Computed values

HfO2 in Pca21, Ti on Hf's site next to Zr on Hf's site, charge +1, spin 1/2, about C1 symmetry, nucleus: Ti with 7 O at 1.88 to 2.27 Å, part of the defect, 2.15 Å from the atom with the most spin
functional: HSE
remark: a lower, rearranged state exists; the electron may be partly the host's own
Voronoi spin population of the atom: -0.038 electrons
s-orbital spin population in the atom's PAW sphere: -0.002 electrons
local p-channel spin population (PAW-sphere projection): -0.003 electrons
d-orbital spin population in the atom's PAW sphere: -0.036 electrons